First-principles data

r²SCAN gives an O atom (bonded to 1 In and 2 Ga; 3.45 Å from the defect) at interstitial H (charge +1; as a hydroxyl; nearest metals Ga at 2.4 Å, Ga at 2.5 Å, In at 2.6 Å, In at 2.6 Å and In at 2.7 Å) in amorphous In-Ga mixed oxide with a molar In-to-Ga ratio of 1:1 (remark: such values missed their lab check; a learned potential made the glass) a quadrupole coupling C_Q of ¹⁷O of 5.89 MHz and a field-gradient asymmetry η of 0.19. HSE06 on r²SCAN geometries gives an O atom (bonded to 3 Ga; 3.11 Å from the defect) at an O vacancy (charge 0; the missing O was bonded to 3 Ga; nearest metals Ga at 1.5 Å, Ga at 1.6 Å, Ga at 2.2 Å, Ga at 3.1 Å and Zn at 3.5 Å) in amorphous Ga-Zn oxide (Ga:Zn = 5:1) (remark: such values missed their lab check; a learned potential made the glass) a quadrupole coupling C_Q of ¹⁷O of 2.50 MHz. LAK on r²SCAN geometries predicts that an O atom (bonded to 3 Ga at 1.88 to 1.91 Å) in amorphous Ga-Zn mixed oxide with a molar Ga-to-Zn ratio of 2:1 (sample 8, generated by quenching, no defect introduced) (remark: such values missed their lab check; a learned potential made the glass) has a quadrupole coupling C_Q of ¹⁷O of 5.03 MHz. r²SCAN gives an O atom (bonded to 1 In and 2 Ga; 3.63 Å from the defect) at interstitial H (charge +1; as a hydroxyl; nearest metals Ga at 2.4 Å, Ga at 2.5 Å, In at 3.0 Å, Ga at 3.2 Å and Ga at 3.3 Å) in amorphous In-Ga mixed oxide with a molar In-to-Ga ratio of 1:2 (remark: such values missed their lab check; a learned potential made the glass; includes a lasting rearrangement of the glass) a quadrupole coupling C_Q of ¹⁷O of 3.81 MHz and a field-gradient asymmetry η of 0.64. r²SCAN with semicore states predicts that an O atom (bonded to 1 Ga and 3 Zn at 1.87 to 2.17 Å) in amorphous Ga-Zn mixed oxide with a molar Ga-to-Zn ratio of 1:1 (sample 7, generated by quenching, no defect introduced) (remark: such values missed their lab check; a learned potential made the glass) has a quadrupole coupling C_Q of ¹⁷O of -2.74 MHz. LAK on r²SCAN geometries predicts that an O atom (bonded to 1 In and 2 Ga at 1.88 to 2.08 Å) in amorphous In-Ga-Zn-O (In:Ga:Zn = 2:3:1) (sample 8, generated by quenching, no defect introduced) (remark: such values missed their lab check; a learned potential made the glass) has a quadrupole coupling C_Q of ¹⁷O of 3.28 MHz. LAK on r²SCAN geometries predicts that an O atom (bonded to 4 In; 2.88 Å from the defect) at an O vacancy holding one H (charge +1; as H on metal; the missing O was bonded to 3 In; nearest metals In at 2.0 Å, In at 2.3 Å, In at 2.4 Å, In at 3.1 Å and In at 3.2 Å) in amorphous In-Zn oxide (In:Zn = 2:1) (remark: such values missed their lab check; a learned potential made the glass; the structure isn't a minimum in HSE06) has a quadrupole coupling C_Q of ¹⁷O of -2.58 MHz. LAK on r²SCAN geometries gives an O atom (neighbours Ga at 1.84 Å (which has 4 O), Zn at 1.91 Å (4 O), Zn at 2.07 Å (4 O); 2.6 Å from the defect) at interstitial H (charge -1; as H on metal; nearest metals Zn at 1.6 Å, Zn at 1.8 Å, Ga at 2.5 Å, Zn at 3.1 Å and Zn at 3.3 Å) in amorphous In-Ga-Zn-O (In:Ga:Zn = 1:3:6) (remark: such values missed their lab check; a learned potential made the glass; usually not the lowest form at this charge) a quadrupole coupling C_Q of ¹⁷O of 4.22 MHz and a field-gradient asymmetry η of 0.09. r²SCAN gives an O atom (neighbours Zn at 1.97 Å (which has 3 O), Ga at 1.97 Å (5 O), Zn at 2.03 Å (4 O), In at 2.19 Å (6 O); 2.66 Å from the defect) at an O vacancy with one H 3.4 Å away (charge -1; as H on metal; the missing O was bonded to 1 Ga and 2 Zn; the metals nearest to the vacant site are Zn at 1.6 Å, Zn at 1.7 Å, Zn at 2.1 Å, Zn at 2.2 Å and Zn at 3.3 Å) in amorphous In-Ga-Zn-O (In:Ga:Zn = 1:1:4) (remark: such values missed their lab check; a learned potential made the glass; it may ionize in a larger cell; metals trap two of the electrons, and in HSE06 such forms are almost never as stable as charge +1; includes a lasting rearrangement of the glass) a quadrupole coupling C_Q of ¹⁷O of -2.52 MHz and a field-gradient asymmetry η of 0.38. LAK on r²SCAN geometries gives an O atom (bonded to 1 In and 3 Zn; 3.10 Å from the defect) at an O vacancy (charge +2; the missing O was bonded to 4 Zn; nearest metals Zn at 2.5 Å, Zn at 2.6 Å, Zn at 2.6 Å, Zn at 2.9 Å and Zn at 3.0 Å) in amorphous In-Ga-Zn-O (In:Ga:Zn = 5:1:6) (remark: such values missed their lab check; a learned potential made the glass) a quadrupole coupling C_Q of ¹⁷O of -1.19 MHz. HSE06 on r²SCAN geometries predicts that an O atom (bonded to 3 Ga and 1 Zn; 3.63 Å from the defect) at an O vacancy (charge 0; the missing O was bonded to 2 Ga and 2 Zn; nearest metals Ga at 1.3 Å, Zn at 1.8 Å, Zn at 2.0 Å, Ga at 2.4 Å and Ga at 3.2 Å) in amorphous In-Ga-Zn-O (In:Ga:Zn = 1:2:1) (remark: such values missed their lab check; a learned potential made the glass; includes a lasting rearrangement of the glass) has a quadrupole coupling C_Q of ¹⁷O of 3.57 MHz. HSE06 on r²SCAN geometries predicts that an O atom (bonded to 1 In and 3 Zn; 2.74 Å from the defect) at interstitial H (charge -1; as H on metal; nearest metals Zn at 1.6 Å, In at 1.8 Å, Zn at 2.4 Å, Zn at 2.9 Å and Zn at 3.1 Å) in amorphous In-Zn oxide (In:Zn = 1:2) (remark: such values missed their lab check; a learned potential made the glass; usually not the lowest form at this charge) has a quadrupole coupling C_Q of ¹⁷O of -1.09 MHz. LAK on r²SCAN geometries predicts that an O atom (of a hydroxyl; neighbours In at 2.17 Å (which has 6 O), In at 2.27 Å (5 O), Zn at 2.34 Å (5 O); H at 0.986 Å; 0.99 Å from the defect) at interstitial H (charge -1; as a hydroxyl; nearest metals Ga at 2.4 Å, In at 2.6 Å, In at 2.7 Å, In at 2.7 Å and In at 3.2 Å) in amorphous In-Ga-Zn-O (In:Ga:Zn = 10:1:1) (remark: such values missed their lab check; a learned potential made the glass; metals trap two of the electrons, and in HSE06 such forms are almost never as stable as charge +1; includes a lasting rearrangement of the glass) has a quadrupole coupling C_Q of ¹⁷O of -5.54 MHz and a field-gradient asymmetry η of 0.14. HSE06 on r²SCAN geometries gives an O atom (bonded to 1 In and 2 Ga; 3.30 Å from the defect) at interstitial H (charge +1; as a hydroxyl; nearest metals Ga at 2.4 Å, In at 2.6 Å, Ga at 2.7 Å, Ga at 2.9 Å and Ga at 3.0 Å) in amorphous In-Ga mixed oxide with a molar In-to-Ga ratio of 1:5 (remark: such values missed their lab check; a learned potential made the glass) a quadrupole coupling C_Q of ¹⁷O of 6.59 MHz. HSE06 on r²SCAN geometries predicts that an O atom (bonded to 3 In and 1 Ga; 2.83 Å from the defect) at an O vacancy holding two H (charge 0; as two H on metals; the missing O was bonded to 1 In and 2 Zn; nearest metals Zn at 2.0 Å, In at 2.0 Å, Zn at 2.3 Å, In at 3.2 Å and Ga at 3.5 Å) in amorphous In-Ga-Zn-O (In:Ga:Zn = 3:1:2) (remark: such values missed their lab check; a learned potential made the glass) has a quadrupole coupling C_Q of ¹⁷O of 3.09 MHz. LAK on r²SCAN geometries predicts that an O atom (bonded to 2 In and 2 Ga; 2.86 Å from the defect) (the higher in coupling of 2 such) at an O vacancy with one H 3.5 Å away (charge -1; as H on metal; the missing O was bonded to 3 In and 1 Zn; the metals nearest to the vacant site are Zn at 1.5 Å, Zn at 1.7 Å, Zn at 1.8 Å, Zn at 2.4 Å and Zn at 3.2 Å) in amorphous InGaZnO4 (remark: such values missed their lab check; a learned potential made the glass; metals trap two of the electrons, and in HSE06 such forms are almost never as stable as charge +1; includes a lasting rearrangement of the glass) has a quadrupole coupling C_Q of ¹⁷O of 2.14 MHz.